PO2 [I4_1/amd] | DFT-LDA | DOS within ~0.2 eV of EF: 0.276 states/eV per atom
CoPd2 [Cmcm] | r2SCAN meta-GGA | DOS within ~0.2 eV of EF: 0.651 states/eV per atom | DOS spin polarization near EF: -69.32 % | shear modulus (VRH average): 64.65 GPa | Young's modulus (Voigt–Reuss–Hill average): 172.6 GPa | maximum local spin moment: 2.294 μB | Poisson's ratio νH in the Hill approximation: 0.335
ordered CaAuAs0.5Sb0.5 [P3m1] | HSE06 hybrid DFT | DOS within ~0.2 eV of EF: 0.034 states/eV per atom
Ti3AuIn2 [P4/mmm], under biaxial strain of +1.5% in the (001) plane | WC | DOS within ~0.2 eV of EF: 0.932 states/eV per atom
TaAu2 [Immm] | BEEF-vdW | DOS within ~0.2 eV of EF: 0.448 states/eV per atom | Fermi-surface average of vF: 4.426 10⁵ m/s
Cs3In3P2 [R-3m], at the lattice parameters of Cs3Ag3P2 | DFT-LDA | DOS within ~0.2 eV of EF: 0.956 states/eV per atom
MgIrRhAl [F-43m], +3% biaxial strain parallel to (001), zero out-of-plane strain | DFT (PBEsol) | DOS within ~0.2 eV of EF: 0.288 states/eV per atom | Fermi-surface average of vF: 8.681 10⁵ m/s | strain energy: 30.87 meV per atom | mean in-plane stress σ∥ (positive = tensile): 11.30 GPa
Mn8Sn [I4/mmm], ε = +2% along [001], all other strain components zero | DFT-LDA | DOS within ~0.2 eV of EF: 1.239 states/eV per atom
LaAu2Li2 [I4/mmm], +1.6% biaxial strain in the (001) plane | DFT (PBEsol) | DOS within ~0.2 eV of EF: 0.480 states/eV per atom | strain energy: 2.859 meV per atom | mean in-plane stress σ∥ (positive = tensile): 1.405 GPa
Cu3Ag [I4/mmm] | r2SCAN meta-GGA | DOS within ~0.2 eV of EF: 0.279 states/eV per atom | Fermi-surface average of vF: 11.38 10⁵ m/s
CsKMoBr6 [F-43m], on the lattice of CsKUBr6 | LDA+U | DOS within ~0.2 eV of EF: 0.639 states/eV per atom | DOS spin polarization near EF: 100 % | maximum local spin moment: 1.336 μB
Ag5Sn [R32] | SCAN | DOS within ~0.2 eV of EF: 0.272 states/eV per atom
Ba2PtNi3 [R-3m] | SG4 | DOS within ~0.2 eV of EF: 0.499 states/eV per atom
Sn5C4O [Immm] | DFT (PBEsol) | DOS within ~0.2 eV of EF: 0.144 states/eV per atom
Ni8Zn [I4/mmm], +2% uniaxial strain along [110], other dimensions held | SOGGA | DOS within ~0.2 eV of EF: 1.606 states/eV per atom | DOS spin polarization near EF: -70.63 % | maximum local spin moment: 0.506 μB
TaMoC2 [P-6m2] | HSE06 hybrid DFT | DOS within ~0.2 eV of EF: 0.367 states/eV per atom | Fermi-surface average of vF: 5.045 10⁵ m/s